Relaxed structures from a DFT study of interstitial Mn in GaAl3P4 (P-43m)

They can include metastable forms and reference structures, such as a clean host or a free molecule. Learned potentials proposed many of the starting structures, and made any amorphous part.

A periodic cell (Al18Ga6MnP24, charge -1, atomic moments summing to 2.7 μB), relaxed in r2SCAN with forces of up to 0.14 eV/Å left:
49
Lattice="-5.4726 -5.4726 5.4726 -5.4726 5.4726 5.4726 -5.4726 0 -10.9453" pbc="T T T"
P -6.848 -1.377 -9.566
Al -8.206 0.001 -8.202
P -6.833 1.37 -6.848
Al -8.205 -2.725 -5.477
Ga -10.942 -0.005 -5.471
Ga -5.473 -0.005 -5.481
Al -8.209 2.726 -5.477
P -9.594 -4.107 -4.1
P -6.835 -1.369 -4.105
P -9.583 1.371 -4.104
Al -10.945 -2.735 -2.742
Al -5.472 -2.734 -2.741
Al -8.209 0.002 -2.75
Al -2.736 0.001 -2.743
Al -10.943 2.737 -2.738
Al -5.473 2.724 -2.744
P -9.566 -1.376 -1.385
P -4.099 -1.366 -1.369
P -12.291 1.368 -1.383
P -6.849 1.368 -1.37
P -9.576 4.101 -1.374
Al -8.206 -2.737 -0.009
Mn -13.68 0.009 -0.005
Ga -10.908 -0.008 -0.001
Ga -5.472 0.001 -0.004
Ga -0.038 -0.008 -0.008
Al -8.207 2.745 -0.002
P -9.572 -4.106 1.358
P -12.297 -1.373 1.379
P -6.844 -1.365 1.365
P -9.567 1.378 1.372
P -4.095 1.368 1.363
P -6.835 4.109 1.369
Al -5.47 -2.733 2.737
Al -13.678 -0.004 2.741
Al -8.208 0.002 2.737
Al -5.47 2.724 2.737
P -6.85 -4.094 4.095
P -9.582 -1.362 4.097
P -4.105 -1.369 4.099
P -12.31 1.373 4.094
P -6.843 1.366 4.11
P -4.12 4.099 4.087
Al -8.211 -2.726 5.47
Ga -10.945 0.007 5.471
Al -8.209 2.733 5.478
P -6.84 -1.371 6.84
P -9.579 1.373 6.846
Al -8.21 -0.004 8.201

A periodic cell (Al18Ga6MnP24, charge -2, atomic moments summing to 2.1 μB), relaxed in r2SCAN with forces of up to 0.11 eV/Å left:
49
Lattice="-5.4726 -5.4726 5.4726 -5.4726 5.4726 5.4726 -5.4726 0 -10.9453" pbc="T T T"
P -6.856 -1.373 -9.559
Al -8.207 0.004 -8.186
P -9.571 -1.378 -6.835
P -6.856 1.389 -6.825
Al -8.209 -2.78 -5.478
Ga -10.935 -0.006 -5.464
Ga -5.481 -0.007 -5.487
Al -8.209 2.813 -5.476
P -9.616 -4.102 -4.083
P -12.319 -1.363 -4.096
P -6.846 -1.378 -4.117
P -9.562 1.391 -4.125
Al -8.209 0.004 -2.767
Al -10.953 -2.74 -2.737
Al -5.484 -2.736 -2.747
Al -13.679 -0.007 -2.706
Al -2.731 0.001 -2.741
Al -10.939 2.733 -2.744
Al -5.467 2.727 -2.745
P -9.558 -1.375 -1.395
P -4.101 -1.374 -1.376
P -12.266 1.376 -1.392
P -6.842 1.363 -1.374
P -9.572 4.106 -1.382
Al -8.204 -2.736 -0.014
Mn -13.679 0.003 -0.007
Ga -10.903 -0.013 -0.01
Ga -5.47 -0.008 -0.005
Ga -0.035 -0.014 -0.003
Al -8.212 2.746 -0.015
P -9.566 -4.11 1.357
P -12.251 -1.362 1.402
P -6.841 -1.371 1.371
P -9.565 1.383 1.369
P -4.101 1.363 1.368
P -6.846 4.104 1.361
Al -5.459 -2.736 2.741
Al -13.683 -0.007 2.709
Al -8.212 0.002 2.736
Al -5.478 2.724 2.736
P -6.85 -4.09 4.097
P -9.57 -1.37 4.104
P -12.314 1.366 4.095
P -6.849 1.361 4.11
P -4.168 4.104 4.061
Al -8.205 -2.727 5.482
Ga -10.943 -0.001 5.47
Al -8.21 2.734 5.483
P -9.573 1.364 6.847

A periodic cell (Al18Ga6MnP24, atomic moments summing to 3.2 μB), relaxed in r2SCAN with forces of up to 0.13 eV/Å left:
49
Lattice="-5.4726 -5.4726 5.4726 -5.4726 5.4726 5.4726 -5.4726 0 -10.9453" pbc="T T T"
P -9.578 -1.364 -6.838
P -6.857 1.355 -6.832
Al -8.205 -2.739 -5.499
Ga -5.438 0.003 -5.512
Al -8.219 2.73 -5.472
P -9.607 -4.126 -4.101
P -6.827 -1.332 -4.128
P -9.595 1.376 -4.112
P -4.116 1.357 -4.094
Al -11.016 -2.743 -2.747
Mn -8.198 -2.737 -2.746
Al -2.74 0.001 -2.736
Al -8.198 0.056 -2.748
Al -10.956 2.734 -2.742
Al -5.473 2.729 -2.728
P -9.574 -1.377 -1.375
P -4.105 -1.369 -1.373
P -12.311 1.359 -1.371
P -6.832 1.375 -1.353
P -9.572 4.076 -1.377
Ga -10.965 -0.001 0.023
Ga -5.47 -0.005 0
Al -8.205 2.735 0.006
Al -8.2 -2.741 0.066
P -12.307 -1.397 1.362
P -6.833 -1.353 1.382
P -1.371 -1.361 1.371
P -9.573 1.36 1.368
P -4.106 1.37 1.368
P -6.845 4.107 1.373
Al -5.471 -2.73 2.741
Al -13.672 -0.055 2.727
Al -8.206 0.008 2.742
Al -2.745 0 2.734
Al -10.927 2.732 2.73
Al -5.474 2.731 2.733
P -6.855 -4.089 4.093
P -9.57 -1.372 4.093
P -12.322 1.344 4.14
P -6.845 1.377 4.107
Ga -5.502 5.451 5.427
Al -8.217 -2.738 5.471
Ga -10.905 -0.021 5.504
Ga -5.476 -0.001 5.469
Al -8.208 2.744 5.471
P -6.86 -1.354 6.83
P -9.568 1.389 6.851
Al -8.213 0.008 8.209
P -9.568 -1.376 9.564

A periodic cell (Al36Ga12MnP48, charge +1, atomic moments summing to 3.7 μB), relaxed in r2SCAN with forces of up to 0.15 eV/Å left:
97
Lattice="5.4726 10.9453 5.4726 5.4726 5.4726 -10.9453 -5.4726 10.9453 -5.4726" pbc="T T T"
P 1.364 17.805 -14.998
Al 2.719 16.418 -13.574
P 4.096 12.317 -12.317
P 1.35 15.029 -12.291
Ga -0.001 10.948 -10.95
Ga 5.472 10.956 -10.939
Al 2.742 13.677 -10.934
Ga -0.004 16.426 -10.942
Ga 5.477 16.416 -10.933
Al 2.734 19.153 -10.933
Ga 5.464 21.88 -10.949
P 4.102 9.58 -9.582
P 1.369 12.312 -9.574
P 4.103 15.05 -9.574
P -1.376 15.054 -9.581
P 1.369 17.785 -9.575
P 6.842 17.79 -9.571
P 4.103 20.52 -9.576
P 6.825 23.236 -9.559
Al 5.448 8.252 -8.168
Al 2.741 10.95 -8.21
Al 0.04 13.725 -8.243
Al 5.472 13.682 -8.207
Al 2.741 16.423 -8.208
Al 8.199 16.411 -8.211
Al 0.005 19.155 -8.209
Al 5.47 19.153 -8.207
Al 2.734 21.885 -8.212
Al 8.21 21.876 -8.201
Al 5.469 24.621 -8.206
P 1.389 9.555 -6.858
P -1.315 12.333 -6.863
P 9.565 17.799 -6.851
P 4.102 6.843 -6.85
P 6.851 9.585 -6.832
P 4.102 12.315 -6.845
P 6.84 15.049 -6.842
P 1.378 15.055 -6.836
P 4.101 17.793 -6.84
P 1.367 20.524 -6.842
P 6.838 20.52 -6.838
P 4.099 23.258 -6.847
Ga 0.005 5.465 -5.469
Al 2.746 8.202 -5.466
Mn -2.711 10.945 -5.465
Ga 0.121 10.964 -5.492
Ga 5.473 10.953 -5.467
Al -2.757 13.73 -5.498
Al 2.75 13.685 -5.475
Al 8.203 13.679 -5.478
Ga -0.003 16.421 -5.479
Ga 5.469 16.418 -5.477
Ga 10.88 16.438 -5.471
Al 2.732 19.156 -5.478
Al 8.198 19.156 -5.466
P 1.371 6.842 -4.103
P -1.371 9.569 -4.104
P 4.108 9.574 -4.107
P 1.392 12.327 -4.085
P 6.848 12.318 -4.103
P -1.373 15.048 -4.112
P 9.572 15.046 -4.101
P 4.107 15.051 -4.104
P 1.374 17.785 -4.106
P 6.838 17.787 -4.103
P 4.101 20.525 -4.105
Al -0.025 19.127 -2.771
Al 2.726 21.919 -2.795
Al 2.744 5.478 -2.732
Al 0.027 8.192 -2.708
Al 2.752 10.937 -2.73
Al -0.004 13.684 -2.739
Al 5.476 13.681 -2.74
Al 2.731 16.404 -2.741
Al 8.2 16.419 -2.736
Al 5.47 19.151 -2.742
P 1.352 4.119 -1.382
P 4.103 6.851 -1.371
P 1.371 9.585 -1.365
P -1.358 12.325 -1.356
P 4.104 12.321 -1.374
P 1.363 15.044 -1.372
P 6.841 15.05 -1.369
P -1.371 17.789 -1.374
P 4.114 17.77 -1.384
P 1.373 20.488 -1.371
Al 2.736 8.209 0.001
Ga 5.469 10.945 -0.011
Al 2.732 13.677 -0.002
Al 8.213 13.683 -0.011
Al 2.73 19.043 0.006
P 1.371 6.849 1.369
P 4.103 9.584 1.366
P 6.829 12.331 1.356
P 4.1 15.047 1.365
Al 2.733 5.473 2.73
Al 5.47 13.685 2.733

A periodic cell (Al36Ga12MnP48, charge -1, atomic moments summing to 2.8 μB), relaxed in r2SCAN:
97
Lattice="5.4726 10.9453 5.4726 5.4726 5.4726 -10.9453 -5.4726 10.9453 -5.4726" pbc="T T T"
Al 0.005 13.684 -13.674
P 1.362 15.055 -12.31
Al 2.731 13.684 -10.951
Al 2.74 8.213 -10.94
Ga 0.002 10.946 -10.945
Al -2.735 13.68 -10.939
Ga -0.002 16.414 -10.941
Al 2.731 19.149 -10.925
P 4.105 9.58 -9.578
P 1.371 12.316 -9.578
P -1.372 15.047 -9.57
P 4.096 15.044 -9.574
P 1.36 17.784 -9.575
P 4.107 20.527 -9.577
Al 2.742 5.472 -8.203
Al 0.005 8.207 -8.208
Al 5.452 8.201 -8.2
Al -2.73 10.945 -8.203
Al 2.739 10.94 -8.215
Al -0.001 13.674 -8.209
Al 5.47 13.675 -8.211
Al 2.732 16.417 -8.219
Al 5.471 19.159 -8.211
Al 2.74 21.884 -8.21
P 1.37 15.046 -6.85
P 4.1 6.836 -6.833
P 1.375 9.575 -6.847
P 6.827 9.604 -6.831
P -1.358 12.308 -6.846
P 4.1 12.315 -6.849
P 6.843 15.045 -6.844
P 4.098 17.789 -6.848
P 1.367 20.519 -6.845
P 6.845 20.525 -6.843
P 4.099 23.262 -6.843
Ga 0.001 5.473 -5.472
Al -2.728 8.212 -5.468
Al 2.736 8.201 -5.475
Ga 0.004 10.941 -5.474
Ga 5.455 10.949 -5.457
Al -2.726 13.674 -5.495
Al 2.731 13.677 -5.477
Al 8.211 13.676 -5.468
Ga 0.015 16.422 -5.49
Ga 5.472 16.415 -5.475
Al 2.739 19.156 -5.471
P 1.369 6.843 -4.104
P -1.364 9.582 -4.11
P 4.095 9.573 -4.103
P -4.115 12.317 -4.117
P 1.372 12.312 -4.113
P 6.843 12.313 -4.099
P 4.101 15.046 -4.106
P 9.574 15.046 -4.097
P -1.356 15.078 -4.12
P 1.374 17.786 -4.103
P 6.845 17.785 -4.103
P 4.107 20.523 -4.102
Al 0.005 2.741 -2.732
Al -2.735 5.478 -2.735
Al 2.731 5.467 -2.734
Al -0.004 8.211 -2.742
Al 5.469 8.204 -2.743
Al -2.735 10.93 -2.736
Al 2.727 10.943 -2.74
Mn -2.729 13.691 -2.737
Al 0.019 13.676 -2.742
Al 5.475 13.682 -2.734
Al 2.735 16.412 -2.733
Al 0.005 19.148 -2.734
P 1.368 4.109 -1.368
P -1.369 6.848 -1.37
P 4.098 6.842 -1.373
P 1.372 9.571 -1.377
P -1.361 12.308 -1.362
P 4.098 12.316 -1.374
P 6.843 15.049 -1.367
P 1.369 15.054 -1.367
P -1.365 17.795 -1.365
P 4.102 17.789 -1.374
P 1.377 20.519 -1.371
Ga 0.004 5.47 0.004
Al 2.735 8.202 -0.003
Ga 0.01 10.928 0.011
Ga 5.471 10.942 0
Al 2.735 13.686 -0.002
Ga -0.001 16.418 -0.002
P 1.365 6.85 1.365
P 4.102 9.572 1.37
P 1.374 12.322 1.374
P 6.842 12.313 1.373
P 4.103 15.052 1.371
P 1.37 17.793 1.369
Al 2.738 5.499 2.738
Al 2.737 10.945 2.737
P 4.1 12.322 4.1
Ga 5.466 10.936 5.466

A periodic cell (Al36Ga12MnP48, atomic moments summing to 3.1 μB), relaxed in r2SCAN:
97
Lattice="5.4726 10.9453 5.4726 5.4726 5.4726 -10.9453 -5.4726 10.9453 -5.4726" pbc="T T T"
P 1.351 17.768 -15.039
Al 2.722 16.419 -13.6
P 1.352 15.037 -12.301
Al 2.751 13.681 -10.955
Ga -0.008 16.426 -10.952
Ga -0.005 10.945 -10.94
Al 2.733 19.154 -10.941
Ga 5.464 21.887 -10.947
P 4.098 9.582 -9.586
P 1.383 12.32 -9.593
P -1.373 15.057 -9.588
P 4.105 15.054 -9.577
P 1.368 17.788 -9.579
P 4.098 20.52 -9.576
P 6.827 23.242 -9.562
Al 0.039 13.718 -8.252
Al 5.471 8.232 -8.214
Al 2.73 10.948 -8.213
Al -2.711 10.972 -8.196
Al 5.47 13.679 -8.21
Al 2.744 16.428 -8.208
Al 8.201 16.412 -8.214
Al 0.002 19.152 -8.209
Al 5.474 19.157 -8.209
Al 2.736 21.886 -8.206
Al 8.207 21.88 -8.204
Al 5.467 24.617 -8.201
P 4.11 6.854 -6.864
P -1.297 12.383 -6.907
P 9.559 17.793 -6.851
P 1.371 9.572 -6.849
P 6.847 9.579 -6.845
P 4.097 12.314 -6.846
P 6.838 15.049 -6.843
P 1.382 15.059 -6.847
P 4.105 17.8 -6.842
P 1.367 20.522 -6.839
P 6.838 20.52 -6.836
P 4.098 23.259 -6.838
Al 2.741 8.207 -5.48
Ga 5.471 10.946 -5.473
Mn -2.734 10.951 -5.494
Ga 0.039 10.985 -5.519
Al -2.706 13.679 -5.511
Al 2.738 13.682 -5.477
Al 8.202 13.669 -5.482
Ga -0.002 16.412 -5.478
Ga 5.47 16.42 -5.474
Ga 10.849 16.4 -5.47
Al 2.738 19.159 -5.468
Al 8.2 19.151 -5.469
Al 2.734 24.619 -5.466
P 1.379 6.837 -4.111
P -1.401 9.58 -4.106
P 4.104 9.574 -4.108
P 1.373 12.319 -4.103
P 6.844 12.31 -4.104
P -1.371 15.039 -4.112
P 4.105 15.047 -4.105
P 9.55 15.025 -4.087
P 1.374 17.783 -4.107
P 6.837 17.788 -4.098
P 4.099 20.527 -4.092
Al -0.006 19.146 -2.764
Al 0.007 2.727 -2.73
Al 2.739 5.461 -2.731
Al 0.015 8.204 -2.747
Al 2.74 10.943 -2.742
Al -0.004 13.678 -2.743
Al 5.475 13.679 -2.74
Al -2.734 16.412 -2.747
Al 2.733 16.407 -2.739
Al 8.202 16.415 -2.73
Al 5.464 19.157 -2.733
P 1.367 4.099 -1.367
P -1.364 6.849 -1.391
P 4.1 6.843 -1.373
P 1.365 9.582 -1.378
P -1.364 12.326 -1.362
P 4.102 12.316 -1.376
P 1.363 15.046 -1.37
P 6.84 15.045 -1.367
P -1.366 17.791 -1.385
P 4.108 17.773 -1.379
P 1.335 20.497 -1.349
Ga 0.001 5.475 -0.006
Al 2.731 8.208 -0.007
Ga 0 10.947 0.002
Ga 5.474 10.95 0.001
Al 2.738 13.68 -0.002
Ga 5.472 16.408 0.003
Al 2.718 19.073 -0.01
P 1.369 6.846 1.366
P 4.098 9.58 1.361
P 1.369 12.318 1.367
P 6.844 12.31 1.38
P 4.103 15.044 1.374

A periodic cell (Al36Ga12MnP48, charge +2, atomic moments summing to 4.3 μB), relaxed in r2SCAN:
97
Lattice="5.4726 10.9453 5.4726 5.4726 5.4726 -10.9453 -5.4726 10.9453 -5.4726" pbc="T T T"
P 1.363 17.808 -15.029
Al 2.736 16.415 -13.554
P 4.094 12.308 -12.316
P 1.35 15.031 -12.289
P 4.116 17.802 -12.293
P 4.102 23.261 -12.311
Ga 5.472 10.959 -10.931
Al 2.749 13.679 -10.932
Ga -0.002 16.431 -10.935
Ga 5.474 16.41 -10.927
Al 2.731 19.156 -10.924
Ga 5.464 21.875 -10.949
P 4.098 9.579 -9.582
P 1.367 12.312 -9.579
P 4.102 15.047 -9.569
P -1.376 15.051 -9.585
P 1.368 17.782 -9.569
P 6.839 17.787 -9.576
P 4.105 20.52 -9.574
P 6.829 23.238 -9.56
Al 0.047 13.735 -8.253
Al 5.432 8.263 -8.157
Al 2.746 10.957 -8.211
Al 8.199 10.954 -8.203
Al 5.472 13.681 -8.204
Al 2.742 16.418 -8.207
Al 8.188 16.405 -8.217
Al 5.467 19.147 -8.21
Al 0.004 19.155 -8.209
Al 2.734 21.884 -8.214
Al 5.468 24.619 -8.204
P 1.389 9.557 -6.859
P -1.366 12.337 -6.861
P 9.548 17.805 -6.863
P 4.097 6.84 -6.845
P 6.85 9.58 -6.83
P 4.106 12.312 -6.844
P 1.375 15.05 -6.833
P 6.837 15.049 -6.84
P 4.102 17.787 -6.842
P 1.367 20.524 -6.845
P 6.835 20.519 -6.845
P 4.099 23.259 -6.848
Al 2.747 8.205 -5.457
Ga 0.132 10.949 -5.475
Mn -2.736 10.953 -5.472
Ga 5.474 10.953 -5.464
Al 2.755 13.684 -5.478
Al 8.192 13.675 -5.48
Al -2.736 13.812 -5.471
Ga 0.004 16.432 -5.484
Ga 5.468 16.417 -5.475
Ga 10.813 16.425 -5.473
Al 2.729 19.148 -5.491
Al 8.19 19.161 -5.467
Ga 5.477 21.896 -5.488
P 1.368 6.836 -4.105
P -1.357 9.564 -4.086
P 4.111 9.574 -4.108
P 1.393 12.327 -4.085
P 6.847 12.316 -4.101
P 4.107 15.048 -4.107
P 9.558 15.035 -4.09
P -1.349 15.074 -4.087
P 1.378 17.786 -4.105
P 6.839 17.787 -4.104
P 4.117 20.507 -4.127
Al 2.735 21.89 -2.861
Al -0.047 19.108 -2.787
Al 2.75 5.482 -2.735
Al 0.048 8.164 -2.684
Al 2.756 10.931 -2.731
Al 0.004 13.682 -2.73
Al 5.471 13.677 -2.742
Al 2.729 16.395 -2.746
Al 8.192 16.421 -2.731
Al 5.472 19.146 -2.744
P 1.35 4.129 -1.386
P 4.103 6.852 -1.37
P 1.37 9.586 -1.364
P 4.101 12.318 -1.375
P 1.366 15.043 -1.367
P 6.836 15.048 -1.373
P 4.112 17.766 -1.388
P 1.359 20.509 -1.385
Al 2.736 8.207 0.002
Ga 5.466 10.941 -0.02
Al 2.734 13.671 -0.001
Al 8.212 13.687 -0.019
Ga 5.476 16.403 0.003
Al 2.737 19.034 0.002
P 6.826 12.331 1.346
P 1.371 6.849 1.372
P 4.103 9.587 1.364
P 4.103 15.043 1.364
Al 5.469 13.684 2.73
Al 2.741 16.395 2.741

A periodic cell (Al36Ga12MnP48, atomic moments summing to 3.1 μB), relaxed in r2SCAN:
97
Lattice="5.4726 10.9453 5.4726 5.4726 5.4726 -10.9453 -5.4726 10.9453 -5.4726" pbc="T T T"
P 1.367 17.788 -15.039
Al 2.726 16.411 -13.679
P 4.078 12.297 -12.3
P 1.364 15.045 -12.311
P 4.086 17.798 -12.325
P 4.099 23.263 -12.315
Al 2.734 8.205 -10.939
Ga 0.002 10.946 -10.946
Ga 5.465 10.939 -10.936
Al 2.732 13.68 -10.938
Ga -0.003 16.418 -10.942
Ga 5.463 16.462 -10.938
Al 2.723 19.154 -10.937
Ga 5.468 21.887 -10.945
P 4.098 9.575 -9.571
P 1.369 12.312 -9.571
P 6.822 12.3 -9.552
P -1.36 15.034 -9.587
P 4.111 15.064 -9.595
P 1.36 17.784 -9.571
P 6.853 17.796 -9.563
P 4.1 20.515 -9.576
P 6.839 23.258 -9.575
Al 0.001 8.212 -8.209
Al 5.463 8.205 -8.204
Al 2.731 10.935 -8.203
Al -0.002 13.67 -8.207
Al 5.461 13.692 -8.215
Al 2.738 16.415 -8.214
Al 8.207 16.41 -8.2
Al 5.471 19.157 -8.201
Al 2.733 21.874 -8.206
Al 5.469 24.623 -8.208
P 6.856 9.573 -6.862
P 4.093 12.326 -6.856
P 1.386 15.031 -6.853
P 4.095 6.839 -6.835
P 1.365 9.572 -6.83
P -1.375 12.313 -6.84
P 6.837 15.045 -6.841
P 4.099 17.786 -6.846
P 9.566 17.786 -6.842
P 1.356 20.513 -6.842
P 6.844 20.52 -6.838
P 4.098 23.254 -6.846
Al 2.768 8.237 -5.471
Ga 0.001 10.942 -5.467
Ga 5.533 10.995 -5.529
Al -2.737 13.675 -5.464
Al 2.739 13.669 -5.46
Al 8.22 13.693 -5.468
Ga 0.041 16.405 -5.473
Ga 5.471 16.416 -5.472
Al 2.738 19.157 -5.476
Al 2.735 24.616 -5.473
P 4.17 9.645 -4.176
P 1.355 6.834 -4.06
P -1.384 9.585 -4.111
P 1.367 12.306 -4.093
P 6.862 12.324 -4.099
P 4.103 15.048 -4.101
P -1.355 15.054 -4.121
P 9.585 15.059 -4.102
P 1.379 17.797 -4.099
P 6.839 17.785 -4.098
P 4.106 20.523 -4.107
Al 5.463 8.232 -2.764
Al 2.767 10.936 -2.765
Al 2.733 5.386 -2.73
Al -0.081 8.207 -2.726
Mn 2.756 8.222 -2.736
Al -0.001 13.681 -2.738
Al 5.468 13.671 -2.739
Al -2.72 16.411 -2.748
Al 2.736 16.415 -2.735
Al 8.209 16.413 -2.734
Al 0.004 19.153 -2.728
Al 2.737 21.887 -2.739
P 1.348 4.082 -1.351
P 4.096 12.308 -1.37
P 1.368 15.049 -1.37
P 6.845 15.039 -1.373
P 4.096 17.797 -1.376
P 1.37 20.525 -1.368
P 4.055 6.821 -1.35
P 1.346 9.55 -1.347
Ga 0.003 0.006 0
Ga 5.469 10.94 -0.003
Al 2.739 13.682 -0.002
Ga 5.467 16.411 -0.025
Al 2.728 19.153 0
Al 2.73 8.204 0.084
P 4.114 9.584 1.383
P 6.837 12.313 1.37
P 4.112 15.053 1.364
Al 5.465 13.674 2.738
Al 2.732 16.407 2.732

A periodic cell (Al18Ga6MnP24, charge +2, net moment 5 μB), relaxed in HSE06:
49
Lattice="-5.4726 -5.4726 5.4726 -5.4726 5.4726 5.4726 -5.4726 0 -10.9453" pbc="T T T"
P -6.824 1.34 -6.856
Al -8.206 -2.616 -5.475
Ga -5.462 0.003 -5.455
Al -8.209 2.622 -5.475
P -9.594 -4.078 -4.082
P -6.82 -1.358 -4.085
P -9.594 1.338 -4.094
Al -10.901 2.786 -2.787
Al -10.987 -2.687 -2.692
Al -8.19 0.007 -2.733
Al -2.75 -0.006 -2.746
Al -5.425 2.684 -2.684
P -6.822 -4.089 -1.358
P -9.539 -1.386 -1.379
P -4.105 -1.362 -1.375
P -12.294 1.395 -1.398
P -6.849 1.367 -1.36
P -9.586 4.084 -1.34
Al -8.187 -2.74 0.019
Mn -13.68 0.001 -0.005
Ga -10.815 0.003 0.004
Ga -5.471 -0.007 -0.004
Ga -0.127 0 -0.01
Al -8.187 2.736 0.014
P -9.57 -4.097 1.362
P -12.298 -1.394 1.392
P -6.838 -1.361 1.367
P -1.405 -1.386 1.374
P -9.549 1.383 1.391
P -4.093 1.368 1.353
P -6.838 4.117 1.371
Al -5.484 -2.733 2.723
Al -8.192 -0.006 2.74
Al -2.754 0.008 2.728
Al -10.932 2.738 2.743
Al -5.518 2.683 2.676
Al -13.681 0.002 2.852
P -6.865 -4.091 4.078
P -9.577 -1.356 4.095
P -4.121 -1.36 4.08
P -6.845 1.377 4.106
P -4.117 4.078 4.072
Ga -5.481 0.002 5.446
Al -8.229 2.734 5.448
Al -8.227 -2.736 5.453
Ga -10.944 -0.008 5.469
P -6.828 -1.388 6.807
P -9.595 1.385 6.825
Al -8.208 0.003 8.085

A periodic cell (Al18Ga6MnP24, charge +1, net moment 4 μB), relaxed in HSE06:
49
Lattice="-5.4726 -5.4726 5.4726 -5.4726 5.4726 5.4726 -5.4726 0 -10.9453" pbc="T T T"
P -6.826 1.334 -6.858
Al -8.209 -2.681 -5.476
Ga -5.461 -0.004 -5.466
Al -8.208 2.615 -5.475
P -9.615 -4.08 -4.07
P -6.83 -1.367 -4.099
P -9.59 1.335 -4.092
Al -10.906 2.769 -2.781
Al -10.983 -2.702 -2.698
Al -5.465 -2.727 -2.735
Al -8.195 -0.002 -2.734
Al -2.744 -0.002 -2.744
Al -5.441 2.707 -2.703
P -6.824 -4.085 -1.365
P -9.549 -1.385 -1.374
P -4.101 -1.361 -1.373
P -12.274 1.397 -1.41
P -6.846 1.369 -1.367
P -9.573 4.091 -1.358
Al -8.196 -2.739 0.012
Mn -13.677 -0.002 -0.002
Ga -10.852 0.019 -0.004
Ga -5.473 -0.006 -0.004
Ga -0.093 0.017 -0.008
Al -8.194 2.738 0.004
P -9.573 -4.1 1.363
P -12.311 -1.405 1.38
P -6.843 -1.361 1.37
P -1.391 -1.384 1.367
P -9.559 1.386 1.383
P -4.099 1.366 1.359
P -6.84 4.119 1.364
Al -5.477 -2.728 2.729
Al -8.199 0.001 2.738
Al -2.747 -0.001 2.726
Al -5.501 2.707 2.695
Al -13.681 0.022 2.813
P -6.859 -4.086 4.082
P -9.575 -1.355 4.101
P -4.112 -1.366 4.09
P -6.839 1.372 4.104
P -4.107 4.066 4.09
Al -8.223 -2.735 5.464
Ga -10.943 0.002 5.469
Ga -5.481 -0.005 5.46
Al -8.218 2.734 5.455
P -6.844 -1.381 6.824
P -9.588 1.387 6.832
Al -8.207 0.023 8.13

A periodic cell (Al18Ga6MnP24, net moment 3 μB), relaxed in HSE06:
49
Lattice="-5.4726 -5.4726 5.4726 -5.4726 5.4726 5.4726 -5.4726 0 -10.9453" pbc="T T T"
P -6.826 1.342 -6.858
Al -8.19 -2.663 -5.495
Ga -5.469 -0.007 -5.466
Al -8.197 2.678 -5.496
P -9.582 -4.099 -4.098
P -6.833 -1.358 -4.086
P -9.569 1.35 -4.115
Al -10.906 2.75 -2.776
Al -10.965 -2.727 -2.72
Al -8.203 0.009 -2.733
Al -2.74 -0.002 -2.739
Al -5.441 2.715 -2.715
P -6.827 -4.085 -1.358
P -9.561 -1.384 -1.382
P -4.1 -1.37 -1.372
P -12.277 1.425 -1.406
P -6.839 1.372 -1.368
P -9.582 4.089 -1.357
Al -8.203 -2.731 0.008
Mn -13.681 0.009 -0.011
Ga -10.897 0.001 -0.019
Ga -5.47 -0.008 -0.006
Ga -0.095 -0.014 -0.017
Al -8.203 2.735 -0.001
P -9.568 -4.106 1.362
P -12.309 -1.391 1.409
P -6.84 -1.364 1.37
P -1.389 -1.387 1.381
P -9.57 1.377 1.371
P -4.099 1.366 1.359
P -6.847 4.114 1.363
Al -5.468 -2.734 2.73
Al -8.209 -0.001 2.731
Al -2.746 0 2.734
Al -10.941 2.739 2.734
Al -5.501 2.711 2.701
Al -13.671 -0.002 2.817
P -6.856 -4.083 4.087
P -9.577 -1.354 4.105
P -4.12 -1.356 4.092
P -6.85 1.369 4.098
P -4.146 4.075 4.085
Al -8.219 -2.73 5.469
Ga -10.939 0.006 5.481
Ga -5.484 0.003 5.465
Al -8.213 2.731 5.468
P -6.838 -1.384 6.831
P -9.569 1.375 6.848
Al -8.192 -0.004 8.182

A periodic cell (Al18Ga6MnP24, charge -1, net moment 2 μB), relaxed in HSE06 with forces of up to 0.11 eV/Å left:
49
Lattice="-5.4726 -5.4726 5.4726 -5.4726 5.4726 5.4726 -5.4726 0 -10.9453" pbc="T T T"
P -6.852 1.368 -6.839
Al -8.225 -2.741 -5.504
Ga -5.45 0.02 -5.494
Al -8.211 2.734 -5.472
P -9.61 -4.125 -4.139
P -6.826 -1.359 -4.124
P -9.586 1.376 -4.113
P -4.103 1.37 -4.093
Al -10.975 -2.74 -2.749
Mn -8.204 -2.737 -2.741
Al -8.21 0.042 -2.737
Al -2.739 0.006 -2.733
Al -10.947 2.732 -2.738
Al -5.475 2.731 -2.734
P -9.593 -1.357 -1.352
P -4.096 -1.361 -1.362
P -12.318 1.369 -1.38
P -6.836 1.375 -1.359
P -9.583 4.089 -1.369
Al -8.197 -2.739 0.029
Ga -10.974 0.02 0.024
Ga -5.473 0 0
Al -8.211 2.736 -0.002
P -12.315 -1.385 1.371
P -6.836 -1.36 1.377
P -1.388 -1.38 1.384
P -9.569 1.369 1.366
P -4.102 1.373 1.369
P -6.854 4.094 1.382
Al -5.474 -2.735 2.735
Al -13.684 -0.025 2.736
Al -8.206 0.008 2.732
Al -2.742 0.007 2.741
Al -10.919 2.73 2.749
Al -5.474 2.73 2.735
P -6.843 -4.097 4.101
P -9.56 -1.381 4.087
P -4.114 -1.36 4.095
P -12.284 1.345 4.139
P -6.845 1.375 4.103
Al -8.206 -2.739 5.472
Ga -10.921 -0.05 5.492
Ga -5.474 0.001 5.472
Al -8.215 2.734 5.472
Ga -5.499 5.423 5.451
P -6.851 -1.361 6.834
P -9.578 1.375 6.843
Al -8.209 0.006 8.204
P -9.566 -1.379 9.562
